DFT results

Ca2Ni12Si7 [P-6] by r2SCAN => ρλ product along the least favorable axis 28.0 ×10⁻¹⁶ Ω m²
AgAu6Zn2 [C2/m] by r2SCAN => ρλ product along the least favorable axis 12.4 ×10⁻¹⁶ Ω m²
BaNbRuAs2 [I-4m2] by r2SCAN => ρλ product along the least favorable axis 111 ×10⁻¹⁶ Ω m²
SmCo9Si4 [I4/mcm] by r2SCAN => ρλ product along the least favorable axis 30.9 ×10⁻¹⁶ Ω m², degree of spin polarization of the current 97 %
Y2Cu2SnGe [P3m1] by r2SCAN => ρλ product along the least favorable axis 152 ×10⁻¹⁶ Ω m²
La4YSn3 [I4/mcm] by r2SCAN => ρλ product along the least favorable axis 41.2 ×10⁻¹⁶ Ω m², degree of spin polarization of the current 10 %
TiNbTe4 [P2/m] by r2SCAN+rVV10 => ρλ product along the least favorable axis 65.6 ×10⁻¹⁶ Ω m²
Ca3Cu2Sb3 [Cmcm] by r2SCAN => ρλ product along the least favorable axis 48.2 ×10⁻¹⁶ Ω m²
YBi2SbO8 [Cmmm] by r2SCAN => ρλ product along the least favorable axis 201 ×10⁻¹⁶ Ω m²
TaNbCTe2 [P3m1] by r2SCAN+rVV10 => ρλ product along the least favorable axis 200 ×10⁻¹⁶ Ω m²
Y2Ag7Al3 [P2/m] by r2SCAN => ρλ product along the least favorable axis 20.7 ×10⁻¹⁶ Ω m²
HfTaNiSi2 [C2/m] by r2SCAN => ρλ product along the least favorable axis 30.5 ×10⁻¹⁶ Ω m²
Sc6Pt5 [Immm] by r2SCAN => ρλ product along the least favorable axis 34.1 ×10⁻¹⁶ Ω m²
Nb2RhCu [P4/mmm] by r2SCAN => ρλ product along the least favorable axis 7.72 ×10⁻¹⁶ Ω m²
Zr2CuIn [I4/mmm] by r2SCAN => ρλ product along the least favorable axis 21.7 ×10⁻¹⁶ Ω m²
La2MnN4 [Pnma] by r2SCAN => ρλ product along the least favorable axis 82.8 ×10⁻¹⁶ Ω m², degree of spin polarization of the current 100 %